According to r2SCAN, a neutral germanium-on-iron antisite defect in FeGe₃Mn₂ [Cmmm, No. 65] (supercell of 36 atoms) has a mean outward shift of the defect site's first shell of neighbours of 0.073 Å and a largest shift of a host atom of 0.166 Å.

According to r2SCAN, Cd₃GaInO₆ [R3m, No. 160] has an energy of formation of -1.51 eV/atom.

According to r2SCAN, a neutral missing oxygen atom (site 6 of 7) in Al₃LaO₁₂Sr₃Ta [Amm2, No. 38] (supercell of 40 atoms) has a mean outward shift of the defect site's first shell of neighbours of 0.261 Å and a largest shift of a host atom of 0.267 Å.

According to PBEsol, Al₅Co₂Rh₂Ru [Cm, No. 8] (remark: without LO-TO splitting) has a top optical phonon of 388 cm-1.